crystal & system & functional & remark & result \\
\hline
B-doped wurtzite AlN with B on 8.33% of cation sites & single-domain, fully relaxed Al44B4N48 supercell, one special quasi-random structure & HSE06 hybrid DFT & not checked against measurements & elastic constant C11 424 GPa; elastic constant C12 145 GPa; elastic constant C13 115 GPa; elastic constant C33 394 GPa; elastic constant C44 129 GPa \\
Li and Ta co-doped wurtzite GaN (12.5% and 12.5% of cation sites, respectively) & single-domain, fully relaxed Ga36Li6Ta6N48 supercell, one special quasi-random structure & DFT (PBEsol) & not checked against measurements; the gap is narrow, which makes responses unsure & elastic constant C11 263 GPa; elastic constant C12 121 GPa; elastic constant C13 86 GPa; elastic constant C33 208 GPa; elastic constant C44 75 GPa \\
polar orthorhombic (Pca21) HfO2 with Ba on 3.12% of the cation sites and compensating vacancies on 1.56% of the O sites & (111) film at 0% biaxial strain, one quasi-random Hf31BaO63 cell, single domain, axis 1 the long one and 3 along the polarization as counted from fluorite & r2SCAN meta-GGA & not checked against measurements & elastic constant C11 364 GPa; elastic constant C22 379 GPa; elastic constant C33 383 GPa; elastic constant C23 122 GPa; elastic constant C13 104 GPa; elastic constant C12 134 GPa \\
Al/Ta co-substituted Pca2₁ Hf0.5Zr0.5O2 (Al on 3.12% of cation sites, Ta on 3.12% of cation sites) & zero stress, single Hf15Zr15AlTaO64 SQS, single domain, axis 1 ∥ long axis, axis 3 ∥ P (fluorite reference) & r2SCAN meta-GGA & not checked against measurements & elastic constant C11 336 GPa; elastic constant C22 395 GPa; elastic constant C33 393 GPa; elastic constant C23 128 GPa; elastic constant C13 95 GPa; elastic constant C12 126 GPa \\
HfO2 (polar orthorhombic Pca2₁) doped with La on 6.25% of the cation sublattice and charge-balanced by vacancies on 1.56% of O sites & (001) film with ε_xx = ε_yy = -2% in the film plane, one quasirandom Hf30La2O63 supercell, monodomain, index 1 for the long axis, index 3 for the polarization direction relative to fluorite & DFT (PBEsol) & not checked against measurements & elastic constant C11 412 GPa; elastic constant C22 364 GPa; elastic constant C33 395 GPa; elastic constant C23 142 GPa; elastic constant C13 138 GPa; elastic constant C12 178 GPa \\
Gd-doped wurtzite AlN with Gd on 16.7% of cation sites & (0001) growth plane, -2% biaxial strain, one quasi-random Al40Gd8N48 simulation cell, free of domain walls & DFT-LDA & not checked against measurements & elastic constant C11 326 GPa; elastic constant C12 160 GPa; elastic constant C13 127 GPa; elastic constant C33 328 GPa; elastic constant C44 77 GPa \\
La/P co-substituted Pca2₁ Hf0.5Zr0.5O2 (La on 6.25% of cation sites, P on 6.25% of cation sites) & zero stress, single Hf14Zr14La2P2O64 SQS, single domain, axis 1 ∥ long axis, axis 3 ∥ P (fluorite reference) & DFT (PBEsol) & not checked against measurements; the polar phase is strongly distorted; a more distorted form of the stress-free polar phase is lower & elastic constant C11 224 GPa; elastic constant C22 277 GPa; elastic constant C33 332 GPa; elastic constant C23 103 GPa; elastic constant C13 78 GPa; elastic constant C12 101 GPa \\
wurtzite GaN with Zn on 16.7% of the cation sites and Ti on 16.7% of the cation sites & (0001) film at 0% biaxial strain, one quasi-random Ga32Zn8Ti8N48 cell, single domain & r2SCAN+rVV10 & not checked against measurements & elastic constant C11 314 GPa; elastic constant C12 139 GPa; elastic constant C13 114 GPa; elastic constant C33 320 GPa; elastic constant C44 79 GPa \\
Ca and Ta co-doped wurtzite GaN (25% and 12.5% of cation sites, respectively) & single-domain, fully relaxed Ga30Ca12Ta6N48 supercell, one special quasi-random structure & r2SCAN+rVV10 & not checked against measurements & elastic constant C11 206 GPa; elastic constant C12 98 GPa; elastic constant C13 85 GPa; elastic constant C33 154 GPa; elastic constant C44 43 GPa \\
polar orthorhombic (Pca21) ZrO2 with Sc on 9.38% of the cation sites and V on 9.38% of the cation sites & stress-free, one quasi-random Zr26Sc3V3O64 cell, single domain, axis 1 the long one and 3 along the polarization as counted from fluorite & DFT (PBEsol) & not checked against measurements & elastic constant C11 275 GPa; elastic constant C22 324 GPa; elastic constant C33 336 GPa; elastic constant C23 115 GPa; elastic constant C13 79 GPa; elastic constant C12 99 GPa \\
Gd/Ta co-substituted Pca2₁ Hf0.5Zr0.5O2 (Gd on 12.5% of cation sites, Ta on 12.5% of cation sites) & zero stress, single Hf12Zr12Gd4Ta4O64 SQS, single domain, axis 1 ∥ long axis, axis 3 ∥ P (fluorite reference) & DFT (PBEsol) & not checked against measurements & elastic constant C11 336 GPa; elastic constant C22 367 GPa; elastic constant C33 346 GPa; elastic constant C23 123 GPa; elastic constant C13 105 GPa; elastic constant C12 137 GPa \\
La-doped wurtzite Ga0.75Sc0.25N with La on 4.17% of cation sites & single-domain, fully relaxed Ga34Sc12La2N48 supercell, one special quasi-random structure & HSE06 hybrid DFT & not checked against measurements & elastic constant C11 283 GPa; elastic constant C12 135 GPa; elastic constant C13 115 GPa; elastic constant C33 252 GPa; elastic constant C44 77 GPa \\
polar orthorhombic (Pca21) HfO2 with Ca on 3.12% of the cation sites and compensating vacancies on 1.56% of the O sites & (001) film at +3% biaxial strain, one quasi-random Hf31CaO63 cell, single domain, axis 1 the long one and 3 along the polarization as counted from fluorite & r2SCAN+rVV10 & not checked against measurements & elastic constant C11 139 GPa; elastic constant C22 341 GPa; elastic constant C33 333 GPa; elastic constant C23 92 GPa; elastic constant C13 32 GPa; elastic constant C12 19 GPa \\
wz-AlN with O impurities on 6.25% of anion lattice sites, compensated by vacancies on 2.08% of cation lattice sites & (0001) film at -1% biaxial strain, Al47N45O3 cell, single domain & DFT (PBEsol) & not checked against measurements & elastic constant C11 377 GPa; elastic constant C12 144 GPa; elastic constant C13 105 GPa; elastic constant C33 363 GPa; elastic constant C44 103 GPa \\
wurtzite Al0.83Sc0.17N with La on 12.5% of the cation sites & stress-free, one quasi-random Al34Sc8La6N48 cell, single domain & r2SCAN meta-GGA & not checked against measurements & elastic constant C11 251 GPa; elastic constant C12 132 GPa; elastic constant C13 112 GPa; elastic constant C33 236 GPa; elastic constant C44 78 GPa \\
Ga-doped wurtzite Al0.75Sc0.25N with Ga on 16.7% of cation sites & (0001) growth plane, -2% biaxial strain, one quasi-random Al28Sc12Ga8N48 simulation cell, free of domain walls & r2SCAN meta-GGA & not checked against measurements & elastic constant C11 346 GPa; elastic constant C12 162 GPa; elastic constant C13 130 GPa; elastic constant C33 312 GPa; elastic constant C44 88 GPa \\